DFT results

* the reaction CH3O* → CH3* + O* on Ni/Si-terminated NiSi(010) (axes b < a < c): r2SCAN+rVV10//rev-vdW-DF2 (remark: not checked against measurements) Δ_rE for separately adsorbed species -1.46 eV